Relaxed structures from a DFT study of Si2Cl6 adsorbed on Si-terminated CoSi2(111) precovered with 5.4 Co per nm²

They can include metastable forms and reference structures, such as a clean host or a free molecule. Learned potentials proposed many of the starting structures, and made any amorphous part.

A slab (Cl6Co42Si74), relaxed in rev-vdW-DF2 with the first 54 atoms held:
122
Lattice="11.3475 0 0 -5.6737 9.8272 0 0 0 30" pbc="T T F"
Si 0 2.184 6
Si 3.783 2.184 6
Si 7.565 2.184 6
Si -1.891 5.46 6
Si 1.891 5.46 6
Si 5.674 5.46 6
Si -3.782 8.735 6
Si 0 8.735 6
Si 3.783 8.735 6
Co 1.891 1.092 6.772
Co 5.674 1.092 6.772
Co 9.456 1.092 6.772
Co 0 4.368 6.772
Co 3.783 4.368 6.772
Co 7.565 4.368 6.772
Co -1.891 7.643 6.772
Co 1.891 7.643 6.772
Co 5.674 7.643 6.772
Si 0 0 7.544
Si 3.783 0 7.544
Si 7.565 0 7.544
Si -1.891 3.276 7.544
Si 1.891 3.276 7.544
Si 5.674 3.276 7.544
Si -3.783 6.552 7.544
Si 0 6.552 7.544
Si 3.783 6.552 7.544
Si 1.891 1.092 9.088
Si 5.674 1.092 9.088
Si 9.456 1.092 9.088
Si 0 4.368 9.088
Si 3.783 4.368 9.088
Si 7.565 4.368 9.088
Si -1.891 7.643 9.088
Si 1.891 7.643 9.088
Si 5.674 7.643 9.088
Co 0 0 9.861
Co 3.783 0 9.861
Co 7.565 0 9.861
Co -1.891 3.276 9.861
Co 1.891 3.276 9.861
Co 5.674 3.276 9.861
Co -3.783 6.552 9.861
Co 0 6.552 9.861
Co 3.783 6.552 9.861
Si 0 2.184 10.633
Si 3.783 2.184 10.633
Si 7.565 2.184 10.633
Si -1.891 5.46 10.633
Si 1.891 5.46 10.633
Si 5.674 5.46 10.633
Si -3.782 8.735 10.633
Si 0 8.735 10.633
Si 3.783 8.735 10.633
Si -1.868 3.261 12.192
Si 1.915 3.256 12.174
Si 5.692 3.26 12.187
Si -3.763 6.537 12.193
Si 0.021 6.536 12.176
Si 3.808 6.532 12.178
Si -5.645 9.818 12.177
Si -1.876 9.819 12.176
Si 1.914 9.817 12.177
Co 7.577 2.171 12.949
Co 1.912 5.434 12.934
Co 0.011 8.731 12.93
Co 3.809 8.723 12.927
Co 0.03 2.173 12.96
Co 3.795 2.169 12.96
Co -1.868 5.448 12.954
Co 5.688 5.441 12.956
Co -3.76 8.732 12.962
Si 9.466 1.087 13.73
Si 7.582 4.357 13.731
Si -1.876 7.623 13.745
Si 1.91 7.634 13.708
Si 5.694 7.623 13.741
Si 1.906 1.08 13.775
Si 5.699 1.089 13.756
Si 0.008 4.359 13.751
Si 3.809 4.361 13.762
Si 0.044 2.16 15.218
Si 3.783 2.168 15.193
Si 1.92 5.482 15.162
Si 0.049 8.713 15.156
Si 3.775 8.703 15.176
Si -3.759 8.754 15.218
Si 7.581 2.14 15.259
Si -1.842 5.462 15.264
Si 5.66 5.458 15.27
Co 9.486 1.05 16.034
Co 7.585 4.353 16.039
Co 1.919 7.636 16.019
Co 1.907 1.085 16.129
Co 5.702 1.067 16.092
Co 0.046 4.358 16.076
Co 3.786 4.369 16.105
Co -1.853 7.641 16.062
Co 5.675 7.649 16.051
Si 9.437 3.283 16.706
Si 7.58 6.491 16.722
Si 7.602 0.038 16.843
Si 5.746 3.297 16.791
Si -0.035 6.51 16.866
Si 3.851 6.534 16.864
Si -5.637 9.814 17.037
Si -1.883 9.797 17.088
Si 1.885 3.255 17.157
Co 3.866 2.203 17.394
Co 1.908 5.489 17.392
Co 0.058 8.706 17.381
Co -0.081 2.198 17.507
Co -3.77 8.621 17.498
Co 3.787 8.721 17.487
Cl -0.714 2.36 19.759
Cl -3.632 8.083 19.769
Cl 3.857 8.908 19.866
Cl 2.881 1.438 20.557
Si 10.726 0.543 20.776
Si -4.04 9.709 21.003
Cl 9.92 0.846 22.637
Cl -3.721 9.103 22.937

A slab (Cl6Co42Si74), relaxed in rev-vdW-DF2 with the first 54 atoms held:
122
Lattice="11.3475 0 0 -5.6737 9.8272 0 0 0 30" pbc="T T F"
Si 0 2.184 6
Si 3.783 2.184 6
Si 7.565 2.184 6
Si -1.891 5.46 6
Si 1.891 5.46 6
Si 5.674 5.46 6
Si -3.782 8.735 6
Si 0 8.735 6
Si 3.783 8.735 6
Co 1.891 1.092 6.772
Co 5.674 1.092 6.772
Co 9.456 1.092 6.772
Co 0 4.368 6.772
Co 3.783 4.368 6.772
Co 7.565 4.368 6.772
Co -1.891 7.643 6.772
Co 1.891 7.643 6.772
Co 5.674 7.643 6.772
Si 0 0 7.544
Si 3.783 0 7.544
Si 7.565 0 7.544
Si -1.891 3.276 7.544
Si 1.891 3.276 7.544
Si 5.674 3.276 7.544
Si -3.783 6.552 7.544
Si 0 6.552 7.544
Si 3.783 6.552 7.544
Si 1.891 1.092 9.088
Si 5.674 1.092 9.088
Si 9.456 1.092 9.088
Si 0 4.368 9.088
Si 3.783 4.368 9.088
Si 7.565 4.368 9.088
Si -1.891 7.643 9.088
Si 1.891 7.643 9.088
Si 5.674 7.643 9.088
Co 0 0 9.861
Co 3.783 0 9.861
Co 7.565 0 9.861
Co -1.891 3.276 9.861
Co 1.891 3.276 9.861
Co 5.674 3.276 9.861
Co -3.783 6.552 9.861
Co 0 6.552 9.861
Co 3.783 6.552 9.861
Si 0 2.184 10.633
Si 3.783 2.184 10.633
Si 7.565 2.184 10.633
Si -1.891 5.46 10.633
Si 1.891 5.46 10.633
Si 5.674 5.46 10.633
Si -3.782 8.735 10.633
Si 0 8.735 10.633
Si 3.783 8.735 10.633
Si -1.867 3.264 12.193
Si 1.916 3.256 12.177
Si 5.697 3.265 12.192
Si -3.757 6.544 12.187
Si 0.018 6.538 12.178
Si 3.811 6.538 12.177
Si -5.642 9.818 12.176
Si -1.875 9.817 12.175
Si 1.914 9.817 12.176
Co 1.911 5.443 12.927
Co 0.01 8.729 12.934
Co 3.816 8.729 12.93
Co 0.028 2.166 12.963
Co 3.799 2.164 12.96
Co 7.584 2.169 12.954
Co -1.872 5.456 12.955
Co 5.699 5.456 12.95
Co -3.76 8.732 12.961
Si 9.466 1.09 13.745
Si 0.008 4.362 13.742
Si 3.809 4.361 13.73
Si 7.584 4.359 13.731
Si 1.908 7.632 13.708
Si 1.913 1.085 13.775
Si 5.698 1.088 13.751
Si -1.873 7.624 13.763
Si 5.696 7.624 13.755
Si 0.045 2.15 15.218
Si 3.781 2.162 15.219
Si 1.911 5.482 15.176
Si -3.76 8.743 15.193
Si 0.045 8.702 15.163
Si 3.78 8.702 15.155
Si 7.586 2.141 15.263
Si -1.841 5.472 15.267
Si 5.672 5.468 15.261
Co 3.777 4.364 16.033
Co 7.591 4.358 16.039
Co 1.915 7.623 16.019
Co 1.923 1.083 16.129
Co 5.687 1.06 16.074
Co 9.479 1.057 16.065
Co 0.049 4.364 16.052
Co -1.85 7.636 16.105
Co 5.681 7.635 16.092
Si 5.734 3.292 16.706
Si 9.439 3.291 16.723
Si 3.842 6.5 16.845
Si 7.583 6.478 16.792
Si 7.588 0.051 16.865
Si -0.004 6.503 16.862
Si 1.913 3.25 17.037
Si 0.017 0.008 17.084
Si 3.814 0.017 17.162
Co -3.756 8.653 17.395
Co 0.06 8.706 17.391
Co 3.772 8.7 17.381
Co -0.056 2.235 17.494
Co 3.887 2.245 17.512
Co 1.922 5.462 17.486
Cl -0.603 2.364 19.767
Cl 4.329 2.733 19.76
Cl 2.024 5.31 19.868
Cl 1.749 0.061 20.547
Si 2.701 3.547 20.779
Si 1.011 1.913 21
Cl 3.359 4.092 22.643
Cl 0.326 1.924 22.934

A slab (Cl6Co42Si74), relaxed in rev-vdW-DF2 with the first 54 atoms held:
122
Lattice="11.3475 0 0 -5.6737 9.8272 0 0 0 30" pbc="T T F"
Si 0 2.184 6
Si 3.783 2.184 6
Si 7.565 2.184 6
Si -1.891 5.46 6
Si 1.891 5.46 6
Si 5.674 5.46 6
Si -3.782 8.735 6
Si 0 8.735 6
Si 3.783 8.735 6
Co 1.891 1.092 6.772
Co 5.674 1.092 6.772
Co 9.456 1.092 6.772
Co 0 4.368 6.772
Co 3.783 4.368 6.772
Co 7.565 4.368 6.772
Co -1.891 7.643 6.772
Co 1.891 7.643 6.772
Co 5.674 7.643 6.772
Si 0 0 7.544
Si 3.783 0 7.544
Si 7.565 0 7.544
Si -1.891 3.276 7.544
Si 1.891 3.276 7.544
Si 5.674 3.276 7.544
Si -3.783 6.552 7.544
Si 0 6.552 7.544
Si 3.783 6.552 7.544
Si 1.891 1.092 9.088
Si 5.674 1.092 9.088
Si 9.456 1.092 9.088
Si 0 4.368 9.088
Si 3.783 4.368 9.088
Si 7.565 4.368 9.088
Si -1.891 7.643 9.088
Si 1.891 7.643 9.088
Si 5.674 7.643 9.088
Co 0 0 9.861
Co 3.783 0 9.861
Co 7.565 0 9.861
Co -1.891 3.276 9.861
Co 1.891 3.276 9.861
Co 5.674 3.276 9.861
Co -3.783 6.552 9.861
Co 0 6.552 9.861
Co 3.783 6.552 9.861
Si 0 2.184 10.633
Si 3.783 2.184 10.633
Si 7.565 2.184 10.633
Si -1.891 5.46 10.633
Si 1.891 5.46 10.633
Si 5.674 5.46 10.633
Si -3.782 8.735 10.633
Si 0 8.735 10.633
Si 3.783 8.735 10.633
Si -1.87 3.265 12.189
Si 1.917 3.255 12.173
Si 5.696 3.266 12.188
Si -3.762 6.537 12.188
Si 0.018 6.535 12.182
Si 3.811 6.535 12.18
Si -5.643 9.815 12.173
Si -1.874 9.816 12.175
Si 1.914 9.818 12.183
Co 0.029 2.168 12.946
Co 1.913 5.43 12.931
Co 0.008 8.729 12.938
Co 3.819 8.73 12.933
Co 3.799 2.169 12.952
Co 7.582 2.177 12.957
Co 5.694 5.449 12.959
Co -1.877 5.45 12.958
Co -3.762 8.726 12.955
Si 9.462 1.09 13.74
Si 0.003 4.364 13.742
Si 7.58 4.36 13.743
Si 1.911 7.63 13.703
Si 1.912 1.077 13.76
Si 5.701 1.086 13.752
Si 3.811 4.364 13.753
Si -1.873 7.622 13.758
Si 5.691 7.621 13.759
Si 0.051 2.154 15.171
Si 3.778 2.164 15.181
Si 1.909 5.46 15.18
Si -3.769 8.744 15.187
Si 0.046 8.706 15.188
Si 3.784 8.714 15.181
Si 7.579 2.154 15.269
Si -1.855 5.467 15.272
Si 5.664 5.469 15.277
Co 1.923 7.618 16
Co 1.922 1.068 16.116
Co 5.688 1.056 16.078
Co 9.476 1.065 16.055
Co 0.029 4.368 16.058
Co 3.786 4.376 16.08
Co 7.582 4.359 16.055
Co 5.663 7.642 16.092
Co -1.849 7.651 16.09
Si 7.586 0.012 16.755
Si 5.741 3.299 16.795
Si 9.418 3.297 16.799
Si -0.009 6.522 16.807
Si 7.579 6.485 16.793
Si 3.842 6.515 16.899
Si 1.911 3.273 17.007
Si -5.665 9.812 17.067
Si -1.841 9.799 17.169
Co -0.049 2.213 17.365
Co 3.869 2.205 17.382
Co -3.759 8.652 17.392
Co 1.906 5.499 17.481
Co 0.089 8.69 17.494
Co 3.754 8.703 17.483
Cl 1.446 5.041 19.781
Cl 3.65 9.41 19.757
Cl 0.305 8.69 19.867
Cl 4.671 5.79 20.462
Si 2.157 8.412 20.804
Si 2.734 6.136 20.992
Cl 2.012 9.259 22.666
Cl 2.424 5.525 22.924

A slab (Cl6Co42Si74), relaxed in rev-vdW-DF2 with the first 54 atoms held:
122
Lattice="11.3475 0 0 -5.6737 9.8272 0 0 0 30" pbc="T T F"
Si 0 2.184 6
Si 3.783 2.184 6
Si 7.565 2.184 6
Si -1.891 5.46 6
Si 1.891 5.46 6
Si 5.674 5.46 6
Si -3.782 8.735 6
Si 0 8.735 6
Si 3.783 8.735 6
Co 1.891 1.092 6.772
Co 5.674 1.092 6.772
Co 9.456 1.092 6.772
Co 0 4.368 6.772
Co 3.783 4.368 6.772
Co 7.565 4.368 6.772
Co -1.891 7.643 6.772
Co 1.891 7.643 6.772
Co 5.674 7.643 6.772
Si 0 0 7.544
Si 3.783 0 7.544
Si 7.565 0 7.544
Si -1.891 3.276 7.544
Si 1.891 3.276 7.544
Si 5.674 3.276 7.544
Si -3.783 6.552 7.544
Si 0 6.552 7.544
Si 3.783 6.552 7.544
Si 1.891 1.092 9.088
Si 5.674 1.092 9.088
Si 9.456 1.092 9.088
Si 0 4.368 9.088
Si 3.783 4.368 9.088
Si 7.565 4.368 9.088
Si -1.891 7.643 9.088
Si 1.891 7.643 9.088
Si 5.674 7.643 9.088
Co 0 0 9.861
Co 3.783 0 9.861
Co 7.565 0 9.861
Co -1.891 3.276 9.861
Co 1.891 3.276 9.861
Co 5.674 3.276 9.861
Co -3.783 6.552 9.861
Co 0 6.552 9.861
Co 3.783 6.552 9.861
Si 0 2.184 10.633
Si 3.783 2.184 10.633
Si 7.565 2.184 10.633
Si -1.891 5.46 10.633
Si 1.891 5.46 10.633
Si 5.674 5.46 10.633
Si -3.782 8.735 10.633
Si 0 8.735 10.633
Si 3.783 8.735 10.633
Si -1.868 3.262 12.19
Si 1.915 3.253 12.172
Si 5.696 3.262 12.189
Si -3.76 6.538 12.189
Si 0.02 6.534 12.181
Si 3.811 6.535 12.18
Si -5.642 9.818 12.172
Si -1.875 9.817 12.173
Si 1.916 9.819 12.181
Co 1.913 5.428 12.933
Co 0.007 8.732 12.933
Co 3.821 8.732 12.933
Co 0.028 2.168 12.955
Co 3.797 2.167 12.956
Co 7.585 2.173 12.957
Co -1.872 5.447 12.957
Co 5.695 5.447 12.957
Co -3.761 8.731 12.956
Si 7.583 4.357 13.736
Si 1.909 7.633 13.696
Si 1.909 1.081 13.769
Si 5.702 1.087 13.752
Si 9.464 1.089 13.751
Si 0.006 4.362 13.751
Si 3.812 4.362 13.752
Si -1.873 7.621 13.752
Si 5.694 7.621 13.752
Si 0.051 2.154 15.186
Si 3.772 2.156 15.186
Si 1.913 5.473 15.178
Si 0.042 8.711 15.179
Si 3.781 8.71 15.178
Si -3.763 8.758 15.186
Si 7.586 2.144 15.27
Si -1.847 5.461 15.27
Si 5.672 5.46 15.271
Co 7.588 4.354 16.046
Co 1.915 7.63 15.994
Co 1.913 1.079 16.136
Co 5.695 1.056 16.077
Co 9.478 1.054 16.075
Co 0.044 4.367 16.075
Co 3.783 4.367 16.077
Co -1.85 7.643 16.077
Co 5.675 7.643 16.077
Si 7.587 0.017 16.798
Si 5.75 3.296 16.787
Si 9.422 3.295 16.787
Si -0.004 6.524 16.798
Si 3.829 6.524 16.798
Si 7.585 6.475 16.787
Si 1.913 3.273 17.127
Si -5.661 9.809 17.126
Si -1.855 9.806 17.13
Co -0.056 2.216 17.385
Co 3.882 2.213 17.385
Co -3.758 8.635 17.385
Co 1.914 5.492 17.481
Co 0.067 8.697 17.482
Co 3.766 8.699 17.482
Cl 1.914 5.671 19.824
Cl 0.219 8.609 19.825
Cl 3.61 8.609 19.823
Si 1.915 7.629 20.541
Si 1.924 7.624 22.881
Cl 3.59 6.635 23.538
Cl 0.24 6.676 23.553
Cl 1.951 9.557 23.552

A slab (Cl6Co42Si74), relaxed in rev-vdW-DF2 with the first 54 atoms held:
122
Lattice="11.3475 0 0 -5.6737 9.8272 0 0 0 30" pbc="T T F"
Si 0 2.184 6
Si 3.783 2.184 6
Si 7.565 2.184 6
Si -1.891 5.46 6
Si 1.891 5.46 6
Si 5.674 5.46 6
Si -3.782 8.735 6
Si 0 8.735 6
Si 3.783 8.735 6
Co 1.891 1.092 6.772
Co 5.674 1.092 6.772
Co 9.456 1.092 6.772
Co 0 4.368 6.772
Co 3.783 4.368 6.772
Co 7.565 4.368 6.772
Co -1.891 7.643 6.772
Co 1.891 7.643 6.772
Co 5.674 7.643 6.772
Si 0 0 7.544
Si 3.783 0 7.544
Si 7.565 0 7.544
Si -1.891 3.276 7.544
Si 1.891 3.276 7.544
Si 5.674 3.276 7.544
Si -3.783 6.552 7.544
Si 0 6.552 7.544
Si 3.783 6.552 7.544
Si 1.891 1.092 9.088
Si 5.674 1.092 9.088
Si 9.456 1.092 9.088
Si 0 4.368 9.088
Si 3.783 4.368 9.088
Si 7.565 4.368 9.088
Si -1.891 7.643 9.088
Si 1.891 7.643 9.088
Si 5.674 7.643 9.088
Co 0 0 9.861
Co 3.783 0 9.861
Co 7.565 0 9.861
Co -1.891 3.276 9.861
Co 1.891 3.276 9.861
Co 5.674 3.276 9.861
Co -3.783 6.552 9.861
Co 0 6.552 9.861
Co 3.783 6.552 9.861
Si 0 2.184 10.633
Si 3.783 2.184 10.633
Si 7.565 2.184 10.633
Si -1.891 5.46 10.633
Si 1.891 5.46 10.633
Si 5.674 5.46 10.633
Si -3.782 8.735 10.633
Si 0 8.735 10.633
Si 3.783 8.735 10.633
Si -1.87 3.26 12.19
Si 1.914 3.254 12.178
Si 5.695 3.264 12.192
Si -3.764 6.536 12.191
Si 0.02 6.534 12.175
Si 3.812 6.536 12.178
Si -5.645 9.818 12.177
Si -1.878 9.819 12.178
Si 1.918 9.819 12.177
Co -1.873 5.445 12.949
Co 1.916 5.436 12.929
Co 0.014 8.729 12.923
Co 3.816 8.728 12.932
Co 0.023 2.17 12.957
Co 3.795 2.17 12.963
Co 7.585 2.17 12.954
Co 5.69 5.449 12.963
Co -3.765 8.727 12.959
Si 5.698 1.092 13.748
Si 0.007 4.362 13.744
Si 7.579 4.356 13.744
Si -1.876 7.621 13.737
Si 1.91 7.634 13.702
Si 1.905 1.08 13.765
Si 9.466 1.089 13.751
Si 3.814 4.357 13.761
Si 5.697 7.622 13.759
Si 0.051 8.71 15.146
Si 0.032 2.173 15.214
Si 3.779 2.162 15.216
Si 1.92 5.483 15.154
Si -3.755 8.74 15.214
Si 3.774 8.7 15.164
Si 7.589 2.146 15.268
Si -1.853 5.455 15.259
Si 5.672 5.462 15.282
Co -1.849 7.628 16.049
Co 1.912 7.632 16.012
Co 1.89 1.079 16.1
Co 5.702 1.071 16.068
Co 9.492 1.055 16.075
Co 0.04 4.368 16.063
Co 3.793 4.357 16.092
Co 7.581 4.351 16.057
Co 5.687 7.655 16.088
Si 9.44 3.284 16.728
Si 5.733 3.283 16.81
Si 7.589 6.49 16.766
Si 7.588 0.054 16.865
Si -0.045 6.504 16.88
Si 3.853 6.515 16.856
Si -1.872 9.806 16.938
Si 1.91 3.259 17.047
Si -5.634 9.822 17.156
Co 1.906 5.485 17.38
Co 0.053 8.704 17.369
Co 3.776 8.713 17.401
Co -0.047 2.214 17.503
Co 3.858 2.183 17.485
Co -3.748 8.643 17.494
Cl -0.34 2.747 19.77
Cl -3.244 8.453 19.773
Cl 3.582 1.893 19.887
Cl 4.496 9.388 20.548
Si 2.342 0.456 20.774
Si 0.082 1.116 20.989
Cl 3.103 0.142 22.653
Cl -0.246 1.715 22.924
